## Mo(NH)Cl2* → Mo(HCl)NCl* on the Mo/N-terminated β-Mo2N(001) surface
r²SCAN+rVV10//rev-vdW-DF2 results
remark: the same calculation in rev-vdW-DF2 missed its lab check; only an estimate, as no saddle converged
transition-state energy relative to the adsorbed reactant: 2.13 eV

## decomposition of surface-bound RuCl2(CO)3 to surface-bound RuCl(CO)3 and chlorine adatom on Ru(0001)
optB88-vdW//rev-vdW-DF2 results
remark: the same calculation in rev-vdW-DF2 missed its lab check; it probably has a faster way to split; further bonds break past the saddle
transition-state energy relative to the adsorbed reactant: 0.03 eV
E_a,app (from the gas-phase reactant): -4.71 eV